First-principles data

At the r2SCAN+rVV10 level, CaMoO4(112)/YOF(0001) shows a work of separation of 0.809 J/m², a shortest distance across of 2.13 Å and an interface dipole of 0.470 eV.
According to r2SCAN+rVV10, TaAs(103)/Gd2O3(110) (remark: this method failed a lab check: work of separation) has a work of separation of 1.29 J/m².
At the r2SCAN+rVV10 level, CdSnAs2(110)/AlInAs2(100) [zincblende (110)] shows a work of separation of 1.58 J/m², a shortest distance across of 2.43 Å and an interface dipole of -0.137 eV.
According to r2SCAN+rVV10, Cu2CdSiS4(010)/CuPN2(110) has a work of separation of 0.702 J/m², a shortest distance across of 1.96 Å and an interface dipole of -0.497 eV.
According to r2SCAN+rVV10, F-43m ZnS(100) on P4/nmm SnO(001) has a work of separation of 0.556 J/m², a shortest distance across of 2.87 Å and an interface dipole of 1.03 eV.
At the r2SCAN+rVV10 level, Au(111)/Ta2C(0001) shows a work of separation of 4.22 J/m² and a spacing of 2.18 Å.
At the r2SCAN+rVV10 level, Cu(111)/VN(001) shows a work of separation of 1.78 J/m², a work of adhesion (at most twice the metal's surface energy) of 1.78 J/m², a contact angle of 92.4 degrees and a spacing of 2.22 Å.
At the r2SCAN+rVV10 level, NdGa2(0001)/Cu(111) shows a work of separation of 2.77 J/m², a shortest distance across of 2.55 Å and a contact potential of -0.870 eV.
At the r2SCAN+rVV10 level, AlInP2(100) [zincblende (110)]/Cs2HgO2(110) shows a work of separation of 0.690 J/m², a shortest distance across of 1.74 Å and an interface dipole of 2.03 eV.
At the r2SCAN+rVV10 level, MoO3(100)/LaOF(101) shows a work of separation of 0.356 J/m², a shortest distance across of 2.73 Å and an interface dipole of 0.238 eV.
According to r2SCAN+rVV10, KCuO2(110)/tetragonal BaTiO3(110) has a work of separation of 0.428 J/m², a shortest distance across of 2.51 Å and an interface dipole of -1.66 eV.
According to r2SCAN+rVV10, Cu(001)/Mo-terminated MoC(0001) has a work of separation of 4.13 J/m², a work of adhesion (at most twice the metal's surface energy) of 4.04 J/m², a contact angle of 0 degrees and a spacing of 2.16 Å.
According to r2SCAN+rVV10, Rb2HgO2(110)/Si(110) has a work of separation of 1.88 J/m², a shortest distance across of 1.60 Å and an interface dipole of -2.57 eV.
According to r2SCAN+rVV10, Ca2SnO4(101)/GaP(110) has a work of separation of 1.02 J/m², a shortest distance across of 1.89 Å and an interface dipole of -1.57 eV.
According to r2SCAN+rVV10, R-3m KHoS2(0001) on F-43m ZnSe(111)B, fit 3 has a work of separation of 1.01 J/m², a shortest distance across of 2.15 Å and an interface dipole of -4.40 eV.
According to r2SCAN+rVV10, P-3m1 Ta2C(0001) on P63/mcm Y5Si3(0001) has a work of separation of 3.67 J/m², a shortest distance across of 2.62 Å and a contact potential of 1.35 eV.
According to r2SCAN+rVV10, Sr(111) on SrHfO3(001) (orthorhombic perovskite structure) (remark: this method failed a lab check: a work of adhesion's change between two substrates) has a work of separation of 0.910 J/m² and a contact angle of 0 degrees.
According to r2SCAN+rVV10, CaCd2As2(10-11)/PbS(100), lattice match 3 has a work of separation of 0.640 J/m², a shortest distance across of 2.66 Å and an interface dipole of 0.119 eV.
According to r2SCAN+rVV10, R3m GeTe(11-20) on I-42d CuGaTe2(110) has a work of separation of 0.695 J/m², a shortest distance across of 2.64 Å and an interface dipole of -0.0118 eV.
At the r2SCAN+rVV10 level, Na(110)/NdS(100) shows a work of separation of 0.474 J/m², a shortest distance across of 2.88 Å and a contact potential of 0.629 eV.
At the r2SCAN+rVV10 level, Nb(100)/LuS(100) shows a work of separation of 2.06 J/m², a shortest distance across of 2.52 Å and a contact potential of 1.19 eV.
According to r2SCAN+rVV10, Nb5Si3(100)/RuGe(100) (remark: this method failed a lab check: work of separation) has a work of separation of 4.06 J/m².
According to r2SCAN+rVV10, Pnma NdGaO3(100) on Fd-3m Si(110) has a work of separation of 2.09 J/m², a shortest distance across of 1.76 Å and an interface dipole of -2.01 eV.
At the r2SCAN+rVV10 level, ZrC(100)/RuO2(100) shows a work of separation of 1.89 J/m², a shortest distance across of 1.42 Å and a contact potential of -1.66 eV.